Simulation summary

Task: estimate the r2SCAN result for orthorhombic CrFe5 [Cmmm].
Answer: absorptive part of the interband relative permittivity at 0.5 eV 58, absorptive part of the interband relative permittivity at 0.75 eV 57, absorptive part of the interband relative permittivity at 1 eV 49, absorptive part of the interband relative permittivity at 1.25 eV 39, absorptive part of the interband relative permittivity at 1.5 eV 34 and absorptive part of the interband relative permittivity at 2 eV 29

Task: estimate the r2SCAN result for tetragonal MgAg14Sn [P4/mmm].
Answer: average QTAIM charge of Mg 1.55 e, average QTAIM charge of Ag -0.13 e and average QTAIM charge of Sn 0.33 e

Q: What does HSE06 give for CsNa2InBr6 [R3]?
A: The calculated minimum direct band gap is 3.79 eV, the calculated Eg (with SOC) is 3.59 eV and the calculated lowest direct bandgap including spin-orbit interaction is 3.62 eV.

Task: estimate the r2SCAN result for monoclinic CaMg2Al2N4 [Cm].
Answer: elastic constant C44 77.2 GPa, elastic constant C55 104 GPa, elastic constant C66 75.9 GPa, elastic constant C15 15.5 GPa, elastic constant C25 -16.7 GPa and elastic constant C35 -24.2 GPa